Simulation summary

With DFT-r2SCAN, we obtain for CeHf$_7$O$_{16}$ in P2 (temperature: 300) a maximum directional lattice thermal conductivity at 300 K from the Boltzmann transport equation with r2SCAN of 7.20 W m⁻¹ K⁻¹, an average lattice thermal conductivity κ$_L$ at 300 K without isotope scattering (Boltzmann transport equation, r2SCAN) of 5.93 W m⁻¹ K⁻¹, a four-phonon (4ph) share of scattering among the phonons responsible for heat transport at 300 K from the Peierls–Boltzmann equation in r2SCAN of 4.3 %, a phonon mean-free-path at a normalised accumulated thermal conductivity of 0.5 at 300 K (Peierls–Boltzmann equation, r²SCAN) of 28.8 nm, a lattice thermal conductivity κ$_a$ at 300 K from r2SCAN BTE calculations of 7.18 W m⁻¹ K⁻¹ and a lattice thermal conductivity along the b axis at 300 K (BTE, r2SCAN) of 3.62 W m⁻¹ K⁻¹.
With DFT-r2SCAN, we obtain for stannite Cu2CdSiTe4 in I-42m (temperature: 300) a maximum directional lattice thermal conductivity at 300 K from the Boltzmann transport equation with r2SCAN of 5.28 W m⁻¹ K⁻¹, an average lattice thermal conductivity κ$_L$ at 300 K without isotope scattering (Boltzmann transport equation, r2SCAN) of 5.03 W m⁻¹ K⁻¹, a four-phonon (4ph) share of scattering among the phonons responsible for heat transport at 300 K from the Peierls–Boltzmann equation in r2SCAN of 16.8 %, a phonon mean-free-path at a normalised accumulated thermal conductivity of 0.5 at 300 K (Peierls–Boltzmann equation, r²SCAN) of 105.8 nm, a lattice thermal conductivity κ$_a$ at 300 K from r2SCAN BTE calculations of 5.28 W m⁻¹ K⁻¹ and a lattice thermal conductivity along the b axis at 300 K (BTE, r2SCAN) of 5.28 W m⁻¹ K⁻¹.